DFT results

crystal & space group & case & theory & remark & result \\
\hline
rhombohedral Zn$_2$CuLa & #160 & at the lattice parameters of LaPtZn$_2$ & rMS-RPBEl & - & calculated electronic band gap 0.00 eV \\
monoclinic Ga$_5$AsSb$_4$ & #8 & - & HSE06 hybrid DFT & - & CBM effective mass 0.04 mₑ \\
InGaBSb3 & Cc & - & DFT-LDA & - & m$_h$* (harmonic average over directions) 0.124 mₑ \\
monoclinic CdBaB$_2$O$_5$ & #5 & - & SevenNet-0 (machine-learned potential) & - & E$_f$ -2.37 eV atom⁻¹ \\
monoclinic GaYSc$_2$N$_4$ & #12 & - & HSE06 hybrid DFT & - & K$_0$ 198 GPa \\
cubic ZnMg$_3$O$_4$ & #215 & - & rigid-ion Morse (force field) & - & enthalpy of mixing ΔH$_{mix}$ from the F$\bar{4}$3m end members ZnO and MgO -0.170 meV per atom \\
Mg2AuZn3 & R-3m & - & DFT-LDA & - & cell volume per atom 15.7 Å³/atom \\
tetragonal Au$_2$Mg$_2$Ba & #139 & - & MN15-L & - & density of states within about 0.2 eV of the Fermi energy 0.475 states/eV per atom \\
tetragonal Ba$_4$SbTe$_2$I & #139 & - & r2SCAN+D3(BJ) & doubtful & CBM effective mass 0.35 mₑ \\
L10 PtV & - & - & SCAN & - & density of states within about 0.2 eV of the Fermi energy 0.549 states/eV per atom; Fermi velocity averaged over the Fermi surface 5.433 10⁵ m/s \\
rhombohedral IrAuS$_2$ & #166 & under uniaxial strain of -2% in the [0001] direction & RS-DDH & - & calculated E$_g$^dir 2.275 eV \\
tetragonal Bi$_2$SnZn & #122 & - & DFT (PBEsol) & - & C$_{33}$ 55.37 GPa; C$_{44}$ 21.10 GPa; VRH Poisson's ratio 0.324; speed of sound (longitudinal, polycrystalline) 2.890 km s⁻¹; transverse wave speed c$_T$ in a polycrystalline solid 1.474 km s⁻¹; Debye temperature (elastic) 151.5 K \\